Computed values

Si(100)-(2×1), with one H on each dimer atom, Al atom (in C2H6Al; bonded to 2 C, and to Si of the surface) of the adsorbed product of the step Si-H* + AlMe3 → Si-AlMe2* + CH4, coverage 0.85 per nm² by r2SCAN+rVV10 (remark: the product may have lower forms) -> Al–C bond length 1.95 Å, Al–Si bond length to the surface 2.45 Å, height above the topmost non-hydrogen atom of the adsorbate-free surface 2.3 Å
Mo(110) surface with a 1/2 ML (2×1) oxygen overlayer in threefold sites, Al atom (bonded to 2 C and Cl, and to O of the surface) of intact adsorbed AlMe2Cl, coverage 0.89 per nm² by r2SCAN+rVV10 (remark: at best metastable, as a reacted form is lower) -> Al–C bond length 1.94 Å, Al–Cl bond length 2.43 Å, Al–O bond length to the surface 1.83 Å, height above the topmost non-hydrogen atom of the adsorbate-free surface 1.9 Å